First-principles data

formula  space group  system  theory  remark  result
HfTi6Sn4  R-3m  (10-11) surface, 14.3 Å film  GGA-PBEsol  -  DOS near E<sub>F</sub> (about ±0.2 eV) 1.031 states/eV per atom
VMo  -  (001) surface slab, slab thickness ca. 12 Å, Miller indices {100} in the underlying cubic lattice, Re substitution at the outermost Mo positions  r²SCAN  -  DOS near E<sub>F</sub> (about ±0.2 eV) 1.004 states/eV per atom
Ir<sub>2</sub>In<sub>3</sub>  -  (0001) surface slab, around 11 angstroms thick, outermost indium swapped out for cadmium  LDA  -  DOS near E<sub>F</sub> (about ±0.2 eV) 0.454 states/eV per atom
Sc<sub>3</sub>NiZn<sub>2</sub>  P4/mmm  (110) facet, 9.1 Å thick  GGA-PBEsol  -  DOS near E<sub>F</sub> (about ±0.2 eV) 0.887 states/eV per atom
FeAlGe  P4/nmm  (001) facet, 5.5 Å thick  HISS  -  DOS near E<sub>F</sub> (about ±0.2 eV) 0.559 states/eV per atom
FeRhCu<sub>2</sub>  I-4m2  (100) facet, 5.5 Å thick  HSE06  -  DOS near E<sub>F</sub> (about ±0.2 eV) 0.290 states/eV per atom; near-E<sub>F</sub> spin polarization -12.63 %; maximum site-projected spin moment 3.631 μB
AgIn<sub>4</sub>  I4/m  (100) facet, 3.4 Å thick  HISS  doubtful  DOS near E<sub>F</sub> (about ±0.2 eV) 0.591 states/eV per atom
RuCo5Al6  Cmmm  (010) surface, 12.1 Å film  GGA-PBEsol  -  DOS near E<sub>F</sub> (about ±0.2 eV) 0.641 states/eV per atom